Calculated properties

[DFT (r2SCAN)] V8WGe (space group R-3m, rhombohedral), ISPIN = 1: density = 8.16 g/cm³, cohesive energy = 5.06 eV/atom, states at Fermi level = 0.964 per eV per atom
[r2SCAN+rVV10] Cu3AlAs2 (space group P3m1, trigonal): density = 6.08 g/cm³, energy above competing phases = 89 meV/atom, cohesive energy = 3.82 eV/atom, states at Fermi level = 0.17 per eV per atom
[DFT (r2SCAN)] Mn8Al9Ge7 (space group P4mm, tetragonal): largest atomic moment = 2.46 μB, magnetisation = 0.59 T, size of the spin polarisation at Fermi level = 42 %, lead of parallel spins over the best other order = 10 meV per magnetic atom
[r2SCAN+rVV10] Bi2IrVTe6 (space group I4/mmm, tetragonal): volume = 27 Å³/atom
[DFT (r2SCAN)] SrCa2In2N4 (space group P21/m, monoclinic): volume = 17 Å³/atom
[DFT (r2SCAN)] YMgAuO3 (space group P21/c, monoclinic): net magnetic moment = 0.0 μB/atom
[DFT (r2SCAN)] SrNi4Si (space group P4/nmm): net magnetic moment = 0.0 μB/atom
[DFT (r2SCAN)] SrMg5Ge3 (space group Pnma, orthorhombic): volume = 22 Å³/atom
[vdW-DF-cx] GeTe (space group R-3m, rhombohedral): formation energy = -0.1 eV/atom; vs experiment: GeTe (R3m): formation enthalpy -0.16912 eV/atom (298 K)
[r2SCAN+U] BaMgVF6 (space group P21/c, monoclinic): formation energy = -3.7 eV/atom
[DFT (r2SCAN)] LaYMo2N6 (space group C2/c, monoclinic): formation energy = -1.2 eV/atom
[DFT (r2SCAN)] Fe5Co6Si4 (space group P-4m2, tetragonal): largest atomic moment = 2.96 μB, magnetisation = 1.38 T, size of the spin polarisation at Fermi level = 88 %, lead of parallel spins over the best other order = 105 meV per magnetic atom